First-principles data

DFT-HSE06 run on lead indium telluride (PbIn2Te4) (I422), lattice parameters set to BaIn2Te4 values finished: average electron effective mass = 0.19 mₑ
DFT-HSE06 run on V3Cu intermetallic (Cmmm) (remark: without LO-TO splitting) finished: top zone-centre optical mode = 246 cm^-1
DFT-PBEsol run on Fe3Co2 intermetallic (P-3m1), biaxially strained by -1.5% in the (0001) plane finished: cell length a = 3.799 angstrom, unit-cell edge length c = 4.805 angstrom, volumetric mass density = 7.893 g cm⁻³, mean nearest-neighbor separation = 2.325 angstrom, minimum distance from Fe to its nearest neighbors = 2.321 angstrom, largest Fe–ligand distance in the first coordination shell = 2.784 angstrom
DFT-r2SCAN run on Sr2NI (R-3m) finished: C33 = 84.47 GPa, C44 = 25.59 GPa, Poisson's ratio (Voigt–Reuss–Hill average) = 0.246, longitudinal wave velocity of the polycrystalline aggregate = 4.147 km/s, polycrystalline shear wave velocity = 2.406 km/s, Debye temperature ΘD from the average sound velocity = 264.9 K
DFT-r2SCAN run on spinel Y2CdS4 (Fd-3m) finished: calculated smallest valence-to-conduction band gap at the same k-point = 1.581 eV
mBEEF run on Al5N2P2Sb (R3m) (remark: doubtful: it includes the strain energy of another functional's geometry) finished: formation energy per atom = -0.53 eV per atom
DFT-PBEsol run on SnHf2GeO8 (Cmmm) finished: direction-averaged hole mass mh (harmonic mean) = 1.721 mₑ, modulus of rigidity (Hill average) = 106.1 GPa, aggregate Young's modulus Y (VRH) = 273.6 GPa, Poisson's ratio (Voigt–Reuss–Hill average) = 0.290, longitudinal wave velocity of the polycrystalline aggregate = 6.660 km/s
DFT-r2SCAN run on CsCl-type CoSi (Pm-3m), -1.6% uniaxial strain along [001] (remark: doubtful: the average over energy may be far from the value at the Fermi level itself, and can even change the other way) finished: near-Fermi-level density of states (DOS, window half-width ≈ 0.2 eV) = 0.543 states/eV per atom